Calculated properties

We ran rev-vdW-DF2 on the formation of MoO2Cl* and HCl* from MoO2Cl2* and H* on Si-terminated MoSi2(10-11) (hexagonal phase) (remark: this method missed its lab check; the saddle is only one stage's, and another may be higher; DFT didn't follow the whole path) and found that its activation barrier from reactants adsorbed at infinite separation is 1.45 eV.